## MgSnPAs (No. 9)
r²SCAN results
E<sub>f</sub>: -0.41 eV atom⁻¹

## Na2TaNbO6 (R3)
LDA results
remark: doubtful
hole effective mass (harmonic mean over directions): 5.065 m_0

## AlOCl (aluminium oxychloride), neutral vacancy on the chlorine sublattice in a sheet, simulation box of 24 atoms
MS2 results
remark: doubtful
CBM depth below vacuum: 4.34 eV

## UBi<sub>2</sub>O<sub>6</sub> (No. 164), lead replacing bismuth, 1/8 substitution
DD-RSH-CAM results
remark: doubtful
calculated widest gap in the density of states around E<sub>F</sub>: 1.457 eV

## Ca<sub>2</sub>IrRh<sub>3</sub> (No. 166)
optB88-vdW results
D(E) averaged from about 0.4 eV below to about 0.4 eV above E<sub>F</sub>: 1.052 states/eV per atom

## Ca<sub>2</sub>RhAl<sub>3</sub> (No. 194), neutral vacancy on the calcium sublattice, simulation box of 36 atoms
r²SCAN+D3(BJ)-ATM+SOC results
D(E) averaged from about 0.4 eV below to about 0.4 eV above E<sub>F</sub>: 0.487 states/eV per atom

## AuAl<sub>7</sub> (No. 225), neutral vacancy on the gold sublattice, simulation box of 64 atoms
r²SCAN results
average outward displacement of the defect's nearest neighbors: -0.038 Å
largest displacement of a host atom: 0.038 Å

## ZrTiSnS<sub>6</sub> (No. 156), scandium replacing titanium, 1/4 substitution
r²SCAN+rVV10 results
substitutional energy: -0.54 eV

## Y3Au4Ga2 (C2/m)
MACE-MPA-0 (machine-learned potential) results
mean atomic volume: 21.6 A^3/atom

## MgCd<sub>4</sub>O<sub>5</sub> (No. 139)
r²SCAN results
E<sub>f</sub>: -1.54 eV atom⁻¹

## NbCo<sub>4</sub>Ni (No. 216), neutral niobium on the cobalt site, simulation box of 24 atoms
v2-sregTM results
D(E) averaged from about 0.4 eV below to about 0.4 eV above E<sub>F</sub>: 1.194 states/eV per atom
spin polarisation in the vicinity of the Fermi level: -47.32 %
total spin moment per cell: 16.33 μB
largest local spin magnetic moment μ<sub>spin</sub>: 1.415 μB

## NpPt (010) surface (No. 63), t<sub>film</sub> = 10.3 Å
LDA results
net magnetization: 1.99 μ_B/atom